Computed values

[r2SCAN+rVV10] bare (100) face of TiN, MoO2Cl2 adsorbed on a full inhibitor layer of iodoethane (bound by EtI → C2H5* + I*; 1.7 per nm²), less one molecule per cell,, 1.78 nm² supercell (remark: its electronic state is in doubt; the inhibitors move aside, over an unknown barrier): shortest distance from the molecule's Mo to the surface's N = 2.02 Å, shortest distance from the molecule's O to the surface's Ti = 1.89 Å, height of the precursor's Mo above the undisturbed layer's top heavy atom = -0.8 Å, net Bader charge of the adsorbed molecule = -1.53 e